Within DFT-r2SCAN, Si on In's site next to interstitial O in bixbyite In2O3 [Ia-3] (charge +1, C1 symmetry, local vibrational mode: the 3rd highest of 5 found about its light atoms, mainly a stretch of O-Si) (remark: its lab check passed, but had no case like this) is found to have a harmonic wavenumber of 729 cm^-1, an ω_harm (defect ²⁸Si → ³⁰Si) of 721 cm^-1, a harmonic wavenumber after ¹⁶O → ¹⁸O isotopic substitution of the defect's oxygen of 727 cm^-1 and a harmonic vibrational frequency with ¹⁸O substituted for ¹⁶O at an O site 1.72 Å from the defect Si atom of 716 cm^-1.

Within PBEsol on HSE06 geometries, an N vacancy (charge 0; spin moment 1 μB; 2.7 Å into the amorphous Si2N2O from the interface; nearest its centre are O at 0.7 Å, Si at 1.9 Å and Si at 2.1 Å) in a stack of Si2N2O on Si(001) (remark: atoms' shifts narrowly missed their lab check; one small model of the interface; atoms move off their sites) is found to have an initial-state O 1s XPS shift produced by the defect at a single atomic site 0.7 Å from its center of 0.28 eV, an initial-state Si 2p XPS shift produced by the defect at a single atomic site 1.9 Å from its center of 0.14 eV, an initial-state Si 2p XPS shift produced by the defect at a single atomic site 2.1 Å from its center of 0.06 eV, an initial-state Si 2p XPS shift produced by the defect at a single atomic site 2.3 Å from its center of -0.54 eV, a defect-induced N 1s core-level binding energy shift (initial-state approximation, single atom at 2.7 Å from the defect centre, lower-valued of 2 groups there) of 0.12 eV and a defect-induced chemical shift of the nitrogen 1s binding energy (initial state, one atom, higher-valued of 2 environments at 2.7 Å from the defect centre) of 0.38 eV.

The band of the Si-Cl stretch of Cl bonded to Si (one mode per cell) at the reacting site after the step HfCl4 → HfCl3* + Cl* on bare Si(100), with buckled dimers (p(2×2)) (1.2 nm² cell) was studied in r2SCAN+rVV10 (remark: the product may have lower forms), where its average length of the stretching bonds equals 2.074 Å and its bond-projected interatomic force constant in Cartesian coordinates equals 13.7 eV/Å².

Within r2SCAN+rVV10, the reaction B(C2H5)3(g) → B(C2H5)2* + C2H5* (dissociative adsorption; B(C2H5)2 goes to the N atom and C2H5 to the Ga atom) at two top atoms that face each other across a trough (bare Ga and bare N) on clean (101̄0) face of GaN (1.32 nm² cell) (remark: this method missed its lab check on barriers) is found to have an activation energy with respect to the adsorbed reactant of 0.55 eV, an E_TS − E(separated reactants) of -1.09 eV, a reverse activation energy of 0.79 eV and an overall activation energy, largest rise from any state to a later one of 0.55 eV.

Within HSE06 on r2SCAN geometries, B on Ga's site at the Sb core of the 30° Shockley partial in GaSb [F-43m] (Burgers vector 1/6⟨112⟩, line along ⟨110⟩, glide plane (111), core structure: glide set, with its core atoms paired along the line, one defect per 17.3 Å of line) (remark: the same calculation in r2SCAN missed its lab check in Si; an electronic state is unsure) is found to have a dislocation binding energy for a Fermi level 0.1 eV above the valence band maximum, positive if attractive of 0.27 eV and a dislocation binding energy for a Fermi level 0.65 eV above the valence band maximum, positive if attractive of 0.27 eV.

Within r2SCAN+rVV10//rev-vdW-DF2, the surface step RuF₅* + AlH₂* → RuF₄* + AlH₂F* on the Al/Ru-terminated (110) face of RuAl (remark: this method puts whole depositions too far uphill; the energy of spin polarization is rev-vdW-DF2's; the slab's lower magnetic state isn't used) is found to have a reaction energy relative to isolated adsorbed species, without coadsorbate interactions of -2.66 eV.

Within rev-vdW-DF2, OH2 on S's site in free-standing monolayer 2H-MoS2 (remark: the same atoms are lower as another defect; not checked against measurements) is found to have a formation energy when neutral (from O2 gas, H2 gas and α-S) of 0.45 eV.

An O atom (neighbours Ga at 1.80 Å (which has 4 O), Ga at 1.83 Å (4 O), Zn at 2.14 Å (3 O); 3.13 Å from the defect) at interstitial H (charge -1; as H on metal; nearest metals Zn at 1.6 Å, Zn at 1.8 Å, Zn at 3.1 Å, Zn at 3.2 Å and Ga at 3.3 Å) in amorphous Ga-Zn oxide (Ga:Zn = 1:5) was studied in LAK on r2SCAN geometries (remark: such values missed their lab check; a learned potential made the glass; usually not the lowest form at this charge), where its nuclear quadrupole coupling constant C_Q of ¹⁷O equals -4.33 MHz and its asymmetry parameter of the nuclear quadrupole interaction equals 0.72.

SiH3SiH2SiH2 adsorbed on Si-terminated tetragonal MoSi2(112) precovered with 3.6 (Cp) per nm² (1.65 nm² cell) was studied in RPBE//rev-vdW-DF2 (remark: the same calculation in rev-vdW-DF2 missed its lab check on clean surfaces; the layer rearranges into a higher form than its reference, and a lower one may exist; the search may have missed a lower arrangement of the layer; the clean surface's cell may differ in width), where its adsorption energy relative to that on the clean surface (positive = destabilized) equals 1.43 eV.

Within DFT-r2SCAN, InAs (F-43m) with B replacing 1.56% of the In atoms (2.8×10²⁰ cm⁻³) (periodic array of neutral dopants, at the undoped r2SCAN+rVV10 lattice, no spin-orbit coupling) (remark: the same calculation in HSE06 missed its lab check) is found to have a calculated change in E_g with doping (host-like valence edge to host-like conduction edge) of -0.062 eV.

Within RPBE, a near-interface Al-O bond in amorphous Al₂O₃/SnO(001) (1.5 Å into the amorphous Al2O3 from interface 1, total charge 0, reaction: Al-O + H2 → Al-H + H-O) (remark: one path at one site in one model; not checked against measurements) is found to have a forward activation energy of 0.41 eV, a reverse activation energy of 0.52 eV and a ΔE_rxn of -0.11 eV.

Within HSE06 on r2SCAN geometries, a Zn atom (bonded to 4 O at 1.88 to 2.09 Å) in a-In–Ga–Zn–O with cation ratio In:Ga:Zn = 2:1:3 (defect-free, quenched sample 4) (remark: such values missed their lab check; a learned potential made the glass) is found to have a nuclear quadrupole coupling constant C_Q of ⁶⁷Zn of -23.5 MHz.

Gallium substituting for silicon (GaSi) in zinc-blende SiC (3C polytype, charge 0, spin 1/2, about C3v symmetry, nucleus: Si with 4 C at 1.88 to 1.89 Å, 3.47 Å from the atom with the most spin, mean of 3 alike) was studied in PBEsol on HSE06 geometries, where its integrated spin magnetization in the atom's Voronoi volume equals 0.001 electrons.

Within DFT-HSE06, titanium substituting for aluminum (TiAl) in cubic AlGa₇As₈ [F4̄3m] (an ordered alloy) (remark: spin-orbit coupling matters here, and is left out; less sure for a partly filled d or f shell; this method missed its lab check) is found to have a trap level E_t − E_v (0/+1) of 0.34 eV, a trap depth E_c − E_t (0/+1) of 1.15 eV, a trap level E_t − E_v (−1/0) of 1.25 eV and a trap depth E_c − E_t (−1/0) of 0.23 eV.

the gas-phase protolysis Pt(CH3)(NH2)(CO)2 + NH3 → Pt(NH2)2(CO)2 + CH4 was studied in ωB97M-V//ωB97X-D3(BJ), where its Eckart tunneling correction factor for the highest transition state at 100 °C equals 6.5, its Eckart tunneling correction factor for the highest transition state at 200 °C equals 2.7, its Eckart tunneling correction factor for the highest transition state at 300 °C equals 1.9 and its Eckart tunneling correction factor for the highest transition state at 400 °C equals 1.6.

La on Al's site next to Mg on Al's site in alpha-Al2O3 [R-3c] (charge -1) was studied in DFT-r2SCAN (remark: such values missed their lab check), where its initial-state O 1s core-level shift ΔE_B with respect to the perfect crystal for the atom at 1.3 Å from the defect centre equals -1.29 eV, its initial-state O 1s core-level shift ΔE_B with respect to the perfect crystal for the atom at 1.8 Å from the defect centre equals -0.52 eV, its initial-state O 1s core-level shift ΔE_B with respect to the perfect crystal for the atom at 2.1 Å from the defect centre equals -0.65 eV, its initial-state O 1s core-level shift ΔE_B with respect to the perfect crystal for the atom at 2.6 Å from the defect centre equals -0.05 eV, its oxygen 1s initial-state core-level shift (CLS) in binding energy with respect to the pristine crystal, for the one atom with the lower value among 2 inequivalent types 2.7 Å from the center of the defect equals -0.94 eV and its initial-state ΔE_B(O 1s) w.r.t. perfect crystal (one atom at r = 2.7 Å from defect center, higher-valued of 2 site types at this r) equals -0.75 eV.

Within ωB97M-V/SMD//B3LYP-D4 with no outer waters, aqueous [MoO(C3H2O4)(OH)(H2O)2] (distorted octahedral, doublet, ligand bound by 2 carboxyl O; ligand, in any protonation state: malonate) is found to have a lowest Mo–O(carboxyl) Wiberg bond index of 0.49, a largest molybdenum–carboxyl oxygen Wiberg bond order of 0.57, a Mo–oxo Wiberg bond index of 1.96, a Wiberg bond index (WBI) between Mo and the hydroxo ligand of 0.77, a minimum molybdenum–water Wiberg bond index of 0.17 and a highest Wiberg bond index (WBI) between Mo and a coordinated water molecule of 0.32.

interstitial O in amorphous In-Zn oxide (In:Zn = 2:1) (charge -2, as an oxide ion, with O bonded to Zn at 1.90 Å, Zn at 1.98 Å, In at 2.19 Å, In at 2.25 Å) was studied in DFT-r2SCAN (remark: a learned potential made the glass), where its highest local vibrational mode frequency of the defect (harmonic, frozen host) equals 558 cm^-1 and its q_Bader of that O equals -1.28 e.

Within DD-r2SCAN, chromium substituting for aluminum (CrAl) in wurtzite AlN (net spin 1 μB at charge +2 and 2 μB at charge +1) (remark: such values missed their lab check) is found to have a vertical PL energy, conduction band electron captured by the defect at q = +2 of 5.52 eV and a vertical photoionisation energy for hole release from charge state +2 of 1.12 eV.

Within r2SCAN+rVV10//rev-vdW-DF2, Mo(PhEt)2 adsorbed on Mo(321) precovered with 0.6 PhEt per nm² (1.67 nm² cell, PhEt: ethylbenzene) (remark: the same calculation in rev-vdW-DF2 missed its lab check on clean surfaces; an adsorbate's ring lies on the surface, and has nearly left its metal) is found to have a ΔE_ads (negative for stable adsorption) of -6.13 eV and an adsorption energy relative to that on the clean surface (positive = destabilized) of 0.25 eV.

The Al_Rh-N_i pair in cubic Rh [Fm3̄m] (108-site supercell, 2.08 Å apart, sharing 4 host neighbours, N beside 5 Rh) was studied in DFT-r2SCAN, where its minimum N-Rh distance equals 1.97 Å.

Within r2SCAN+rVV10, one Na atom on free-standing monolayer 1H-MoS2 with two S vacancies, one in each face and as close as they can be, at 6% biaxial tension (where it lands) (remark: this method missed its lab check) is found to have a vertical distance from the sheet midplane of 2.75 Å.

Within DFT-r2SCAN, interstitial oxygen in amorphous indium gallium zinc oxide (In:Ga:Zn = 1:2:1) (remark: a learned potential made the glass; not checked against measurements; it may sooner change its charge at most sites; a lower hop is often missed) is found to have a standard deviation over sites of the lowest single-hop barrier (charge 0, the O-O bond passes to another pair of O) of 0.25 eV.

Within PBE0-D3(BJ)//ωB97X-D3(BJ), the gas-phase dissociation ScEt2(OH) → ScEt2 + OH (remark: not checked against measurements) is found to have a ΔE_diss(0 K) of 5.49 eV.